{"formula": "Y5Sc3P8 (yttrium scandium phosphide)", "sg": "R-3m", "xc": "hybrid DFT (HSE06)", "calculated band-gap energy [eV]": 0.00}